Calculated properties

Y5ScIn2O2 in Amm2, orthorhombic; r²SCAN; electronic DOS in a window of about ±0.2 eV centered on the Fermi energy 0.681 states/eV per atom
ReO3 in P6/mmm, hexagonal, on the lattice of WO3; r2SCAN+SOC; electronic DOS in a window of about ±0.2 eV centered on the Fermi energy 0.204 states/eV per atom; average electron speed at the Fermi level 7.023 10⁵ m/s
ScAgLiAl in F-43m, cubic; BLYP; electronic DOS in a window of about ±0.2 eV centered on the Fermi energy 0.172 states/eV per atom; average electron speed at the Fermi level 2.930 10⁵ m/s
HfZrTiTe6 in Cm, monoclinic; v2-sregTM; electronic DOS in a window of about ±0.2 eV centered on the Fermi energy 0.316 states/eV per atom
Ta2Al in I4/mmm, tetragonal; HSE; electronic DOS in a window of about ±0.2 eV centered on the Fermi energy 0.714 states/eV per atom; average electron speed at the Fermi level 4.034 10⁵ m/s
Zr5Si2C3 in R-3m, rhombohedral; optB86b-vdW; electronic DOS in a window of about ±0.2 eV centered on the Fermi energy 0.321 states/eV per atom
Ir3Pd5 in Cmmm; GGA-PBEsol; electronic DOS in a window of about ±0.2 eV centered on the Fermi energy 1.290 states/eV per atom; structural energy difference relative to the P4/mmm form -1.00 meV per atom
La2HfRh4Ge3 in P-4m2, +2% biaxial strain in the (100) plane, other dimensions held; r²SCAN; electronic DOS in a window of about ±0.2 eV centered on the Fermi energy 0.515 states/eV per atom; strain energy Es 13.31 meV per atom; average in-plane stress (tensile positive) 5.370 GPa